Calculated properties

clean (110) surface of tungsten, O atom (in CO; bonded to C, and to W of the surface) of the adsorbed product of the step Ni(CO)4 → Ni(CO)3* + CO*, adsorption density 0.88 nm⁻² | r2SCAN+rVV10 (remark: the product may have lower forms) | r(O-C): 1.25 angstrom | O–W(surf) bond length: 2.26 angstrom | z − z(top heavy atom of the adsorbate-free surface): 2.2 angstrom
Ge(100)-(2×1), with one OH and one H on each dimer, and every OH on the same side of the row, O atom (in C9H21O3Ti; bonded to C and Ti; one of 3 alike) of the adsorbed product of the step O-H* + Ti(OiPr)4 → O-Ti(OiPr)3* + iPrOH, coverage 0.78 per nm² | r2SCAN+rVV10 (remark: the product may have lower forms) | r(O-C): 1.42 angstrom | r(O-Ti): 1.80 angstrom | z − z(top heavy atom of the adsorbate-free surface): 1.3 angstrom
fluorinated m-HfO₂(001) with 7.6 bridging F/nm², O atom (bonded to C, and to Hf of the surface) of intact adsorbed HCOOH, adsorption density 0.95 nm⁻² | r2SCAN+rVV10 (remark: one of several forms of this termination; the surface is metastable, as it has a lower form) | r(O-C): 1.25 angstrom | O–Hf(surf) bond length: 2.20 angstrom | z − z(top heavy atom of the adsorbate-free surface): 1.0 angstrom
hydroxylated α-Al2O3(0001), with 15.3 bridging OH per nm², O atom (in a molecule with no bond to the surface; bonded to C and Si; one of 4 alike) of intact adsorbed Si(OEt)4, coverage 0.73 per nm² | r2SCAN+rVV10 | r(O-C): 1.43 angstrom | r(O-Si): 1.63 angstrom | z − z(top heavy atom of the adsorbate-free surface): 3.3 angstrom
clean GaAs(110) slab, O atom (bonded to C and Al, and to Ga of the surface) of intact adsorbed AlMe2(OiPr), adsorption density 0.74 nm⁻² | r2SCAN+rVV10 | r(O-C): 1.48 angstrom | r(O-Al): 1.85 angstrom | O–Ga(surf) bond length: 2.02 angstrom | z − z(top heavy atom of the adsorbate-free surface): 1.3 angstrom
clean TiN(100) slab, O atom (in C4H10AlO; bonded to C and Al, and to Ti of the surface) of the adsorbed product of the step AlMe2(OiPr) → AlMe(OiPr)* + Me*, adsorption density 0.86 nm⁻² | r2SCAN+rVV10 (remark: the program warned about the relaxation's electronic state; the product may have lower forms) | r(O-C): 1.42 angstrom | r(O-Al): 1.73 angstrom | O–Ti(surf) bond length: 2.24 angstrom | z − z(top heavy atom of the adsorbate-free surface): 2.1 angstrom